According to r2SCAN, the (1 0 0) facet of copper selenide Cu₃Se₂ (P-42₁m) (6.4 Å thick film) has a workfunction of 5.5 eV.
At the MACE-MPA-0 (machine-learned potential) level, lithium indium oxide(11-20) surface (R-3m) (7.9 Å thick film) shows a specific surface energy of 1.3 J m⁻².
At the PBEsol level, the (110) surface of ZrTiSi4 (F222) (6.4 Å film) shows a workfunction of 4.1 eV.
According to LDA, a neutral aluminum vacancy (VAl) (site 3 of 3) in ordered In₀.₄Al₀.₆Sb (P1) (30-atom supercell, referenced to the pure elements) (remark: doubtful: it includes the strain energy of another functional's geometry) has a formation energy E_f of 2.8 eV.
At the r2SCAN level, the (10-11) surface of PtCu (R-3m) (9.2 Å film) shows a DOS within ~0.2 eV of E_F of 0.676 states/eV per atom.
At the LDA level, Mn substituting for Si in Ge4Si (I-4m2) (1 in 6) shows a total spin moment per cell of 3 Bohr magnetons and a largest on-site spin moment of 3.507 Bohr magnetons.
At the r2SCAN level, the (100) surface of Ni2B (I4/mcm) (4.9 Å film) shows a specific surface energy of 2.9 J m⁻².
According to PBEsol+D3, a neutral nitrogen vacancy (VN) (next to 1 Al and 3 B) in AlBN₂ (P3m1) (-1% biaxial strain in the (0001) plane, 36-atom supercell) (remark: doubtful: the moment doesn't fit the electron count, so bands are partly filled on this k-mesh) has a total spin moment per cell of 0.778 Bohr magnetons and a largest on-site spin moment of 0.034 Bohr magnetons.
According to rev-vdW-DF2, a free-standing 2D crystal of 1T-hafnium diselenide (2-layer) has an electron affinity of 5.2 eV.
At the PBE+D3(BJ) level, Bi3SbTe6 (Cm) shows an a of 7.549 Å, a b of 4.359 Å and a unit-cell parameter c of 20.29 Å.
At the SCAN level, PtPdGeSi(1 0 0) surface (Pmn2₁) (7.2 Å thick film) shows a workfunction of 4.8 eV.
At the SevenNet-0+D3(BJ) (machine-learned potential) level, ordered Hg₀.₅Mg₀.₅Te(11-20) surface (R3m) (9.2 Å thick film) shows a specific surface energy of 0.4 J m⁻².